Compound  Space group  Case  Functional  Result
PdCaSr  P2₁/m  -  r2SCAN+rVV10  exfoliation energy 49.1 meV/Å²; exfoliation energy 211 meV/atom; layer states at Fermi level 0.34 per eV per atom; layer work function 2.77 eV; layer net moment 0.10 μB per formula unit
C₂₀H₁₆N₄O₁₆Yb₂  P1̄  -  r2SCAN+rVV10  exfoliation energy 48.5 meV/Å²; exfoliation energy 40 meV/atom; layer ionisation energy 5.48 eV
Bi₂CaSe₄  R3̄m  -  r2SCAN+rVV10  exfoliation energy 17.9 meV/Å²; exfoliation energy 38 meV/atom; layer ionisation energy 6.31 eV
PdBrCl₃  P1  -  r2SCAN+rVV10  exfoliation energy 14.6 meV/Å²; exfoliation energy 76 meV/atom; layer step in vacuum level 0.11 eV; layer thickness between outermost nuclei 3.48 Å
NbS₃  Cmcm  -  r2SCAN+rVV10  exfoliation energy 23.5 meV/Å²; exfoliation energy 48 meV/atom; exfoliation energy from a better stacking 25.6 meV/Å²; layer states at Fermi level 0.28 per eV per atom; layer work function 5.09 eV
As₂O₃  P2₁  layer: kind 1 of 2  r2SCAN+rVV10  exfoliation energy 16.5 meV/Å²; exfoliation energy 61 meV/atom; layer ionisation energy 6.31 eV; layer electron affinity 2.09 eV
RhCaSr₂  Cmcm  -  r2SCAN+rVV10  exfoliation energy 49.9 meV/Å²; exfoliation energy 255 meV/atom; layer states at Fermi level 0.44 per eV per atom; layer work function 2.77 eV; layer thickness between outermost nuclei 3.83 Å
Sc₃LiBr₈  R3̄m  -  r2SCAN+rVV10  exfoliation energy 12.7 meV/Å²; exfoliation energy 53 meV/atom; exfoliation energy from a better stacking 13.0 meV/Å²; layer states at Fermi level 0.24 per eV per atom
ZrTeS  P3m1  -  r2SCAN+rVV10  exfoliation energy 18.4 meV/Å²; exfoliation energy 78 meV/atom; layer step in vacuum level 0.04 eV
V₂Te  P4/nmm  -  r2SCAN+rVV10  exfoliation energy 31.9 meV/Å²; exfoliation energy 56 meV/atom; layer states at Fermi level 0.54 per eV per atom; layer work function 4.00 eV; layer net moment 0.45 μB per formula unit
CuTe  P4/nmm  -  r2SCAN+rVV10  exfoliation energy 21.8 meV/Å²; exfoliation energy 79 meV/atom; layer states at Fermi level 0.40 per eV per atom; layer work function 5.02 eV; layer thickness between outermost nuclei 3.67 Å
GaSr₂  I4/mmm  -  r2SCAN+rVV10  exfoliation energy 47.8 meV/Å²; exfoliation energy 246 meV/atom; layer states at Fermi level 0.87 per eV per atom; layer work function 2.66 eV; layer thickness between outermost nuclei 3.59 Å
LiScP2S6  P-31c  -  r2SCAN+rVV10  exfoliation energy 15.3 meV/Å²; exfoliation energy 49 meV/atom; layer ionisation energy 7.09 eV; layer electron affinity 4.55 eV; layer thickness between outermost nuclei 3.26 Å
SbPS  P1  -  r2SCAN+rVV10  exfoliation energy 19.0 meV/Å²; exfoliation energy 97 meV/atom; layer step in vacuum level 0.06 eV
GeSbS  Pnna  -  r2SCAN+rVV10  exfoliation energy 14.4 meV/Å²; exfoliation energy 66 meV/atom; exfoliation energy from a better stacking 15.2 meV/Å²; layer ionisation energy 5.91 eV
VZrTe₄  C2/m  -  r2SCAN+rVV10  exfoliation energy 21.5 meV/Å²; exfoliation energy 91 meV/atom; exfoliation energy from a better stacking 22.1 meV/Å²; layer states at Fermi level 0.36 per eV per atom; layer work function 5.22 eV
Ca2(O2)Cl2  C2/m  -  r2SCAN+rVV10  exfoliation energy 12.3 meV/Å²; exfoliation energy 28 meV/atom; layer ionisation energy 7.71 eV; layer electron affinity 4.23 eV
SbAs₂P  Pm  -  r2SCAN+rVV10  exfoliation energy 29.0 meV/Å²; exfoliation energy 163 meV/atom; layer step in vacuum level 0.47 eV
AuAsSe  P2₁/c  -  r2SCAN+rVV10  exfoliation energy 25.9 meV/Å²; exfoliation energy 148 meV/atom; layer ionisation energy 5.37 eV
PtNi₂Se₆  C2/m  -  r2SCAN+rVV10  exfoliation energy 26.7 meV/Å²; exfoliation energy 101 meV/atom; layer ionisation energy 5.43 eV
Ta2PdS6  C2/m  -  r2SCAN+rVV10  exfoliation energy 22.2 meV/Å²; exfoliation energy 74 meV/atom; layer states at Fermi level 0.08 per eV per atom; layer band overlap 0.06 eV; layer work function 5.69 eV
NbS₂  P1  layer: kind 3 of 3  r2SCAN+rVV10  exfoliation energy 22.7 meV/Å²; exfoliation energy 74 meV/atom; exfoliation energy from a better stacking 24.6 meV/Å²; layer ionisation energy 6.33 eV
La6Co2Pd  P-31m  -  r2SCAN+rVV10  exfoliation energy 55.4 meV/Å²; exfoliation energy 264 meV/atom; exfoliation energy from a better stacking 61.6 meV/Å²; layer states at Fermi level 0.74 per eV per atom; layer work function 2.74 eV
TiTe₅  Cmcm  -  r2SCAN+rVV10  exfoliation energy 17.5 meV/Å²; exfoliation energy 77 meV/atom; layer states at Fermi level 0.07 per eV per atom; layer band overlap 0.10 eV; layer work function 4.43 eV
AlTe  P63/mmc  -  r2SCAN+rVV10  exfoliation energy 13.9 meV/Å²; exfoliation energy 50 meV/atom; layer ionisation energy 5.58 eV
TlBr₃  C2/m  -  r2SCAN+rVV10  exfoliation energy 11.9 meV/Å²; exfoliation energy 61 meV/atom; layer ionisation energy 7.59 eV
SnPtS₄  P2/m  -  r2SCAN+rVV10  exfoliation energy 19.0 meV/Å²; exfoliation energy 71 meV/atom; exfoliation energy from a better stacking 20.0 meV/Å²
KH₃S₂  Cmc2₁  -  r2SCAN+rVV10  exfoliation energy 9.1 meV/Å²; exfoliation energy 25 meV/atom; exfoliation energy without relaxing the layer 32.4 meV/Å²; layer ionisation energy 6.13 eV
C₂₀H₁₂Cd₃N₁₄S₆  P1̄  -  r2SCAN+rVV10  exfoliation energy 14.0 meV/Å²; exfoliation energy 35 meV/atom; layer ionisation energy 6.43 eV; layer electron affinity 4.06 eV
Zr2Se3S  Pmn21  -  r2SCAN+rVV10  exfoliation energy 17.2 meV/Å²; exfoliation energy 70 meV/atom; layer step in vacuum level 0.04 eV; layer thickness between outermost nuclei 3.17 Å
TlLiCl₄  C2/m  -  r2SCAN+rVV10  exfoliation energy 11.3 meV/Å²; exfoliation energy 46 meV/atom; layer ionisation energy 8.45 eV; layer electron affinity 5.63 eV
CuAsS₂  Pnma  -  r2SCAN+rVV10  exfoliation energy 35.7 meV/Å²; exfoliation energy 95 meV/atom; layer ionisation energy 4.65 eV; layer electron affinity 4.25 eV; layer thickness between outermost nuclei 5.01 Å